DFT results

r²SCAN+rVV10 run on hydroxylated monoclinic HfO2(-111), with 2.3 terminal OH and 2.3 bridging OH per nm², Al atom (bonded to H and 2 C, and to 2 O of the surface) of intact adsorbed AlHMe2, coverage 0.76 per nm² (remark: a bond of the surface opens) finished: Al-H bond distance = 1.78 angstrom, shortest Al–C bond = 1.98 angstrom, maximum Al–C bond length = 2.06 angstrom, length of the shortest bond from aluminum to surface oxygen = 1.86 angstrom, maximum Al–O bond distance to the substrate = 1.96 angstrom, vertical distance above the highest heavy atom of the adsorbate-free surface = 0.5 angstrom